Calculated properties

With rev-vdW-DF2//r²SCAN+rVV10, we obtain for the etch reaction SnF4(s) + 3 CH3OH(g) → SnF(OCH3)3(g) + 3 HF(g) of SnF₄ (bulk) (space group I4/mmm) (remark: only r2SCAN+rVV10 has a lab check's verdict) an overall energy of reaction per atom etched of 2.20 eV.